Simulation summary

We ran r2SCAN ΔSCF on r2SCAN+rVV10 geometries on an O atom (in C2H6AlO3; bonded to H and O; donating an H bond to O) of the adsorbed product of the step O-AlMe2* + O3 → O-AlMe(CH2-OOOH)* (earlier: AlMe3 monomer binds at O-H and loses Me as CH4) on silanol-terminated SiO2 (α-cristobalite, (101) face) with 4.9 single ≡Si–OH sites per nm² (surface coverage 0.61 nm⁻²) (remark: its lab check passed, but had no case like this; the product may have lower forms) and found that its O 1s initial-state shift vs. the substrate line is 1.28 eV.
When an O atom (bonded to H and C; donating an H bond to O) of intact adsorbed HCOOH on amorphous Al2O3 with 7.2 OH groups/nm² (surface coverage 0.90 nm⁻²) is calculated with r2SCAN ΔSCF on r2SCAN+rVV10 geometries (remark: one small patch, and a learned potential made the glass; the surface is metastable, as it has a lower form; at best metastable, as a reacted form is lower), the O 1s initial-state shift vs. the substrate line is 2.72 eV.